With GGA-PBEsol, we obtain for FeCoTi4O8 (space group F-43m) (remark: doubtful) a formation energy from the elements of -2.4 eV atom⁻¹.

Calculations on LuScMn4O8 (space group C2/m) with GGA-PBEsol (remark: not the ground state) yield a formation energy from the elements of -2.2 eV atom⁻¹.

With r²SCAN+rVV10, we obtain for VSnS3Se (space group P3m1) (remark: doubtful: it includes the strain energy of another functional's geometry) a formation energy from the elements of -0.7 eV atom⁻¹.

With SevenNet-l3i5+D3(BJ) (machine-learned potential), we obtain for 4H-SiC a formation energy from the elements of -0.3 eV atom⁻¹. Measurements on it find a formation enthalpy of -66.6 kJ/mol (4H).

Calculations on Ga3BP4 (space group R3m) with MACE-MPA-0+D3(BJ) (machine-learned potential) yield a formation energy from the elements of -0.2 eV atom⁻¹.

Calculations on TiSn2S3Se3 (space group Cm) with optB88-vdW yield a formation energy from the elements of -0.6 eV atom⁻¹.

With LDA, we obtain for MoRuSe2Te2 (space group P2/m) a formation energy from the elements of -0.2 eV atom⁻¹.

Calculations on CdSn5O6 (space group Cm) with LAK (remark: doubtful: it includes the strain energy of another functional's geometry) yield a formation energy from the elements of -1.4 eV atom⁻¹.